Ru₅Co (space group R32), (101̄0) slab, 6.6 Å slab by DFT-HSE06 => calculated bandgap energy 0.00 eV
L12 MnPd₃ (space group Pm3̄m) by HISS => calculated bandgap energy 0.00 eV
Sr₂AgGe₂ (space group C2/m), (010) slab, 9.3 Å slab by DFT-r2SCAN => calculated bandgap energy 0.00 eV
MgZrCo₂ (space group Fm3̄m), (110) slab, 6.5 Å slab by DFT-PBEsol => calculated bandgap energy 0.00 eV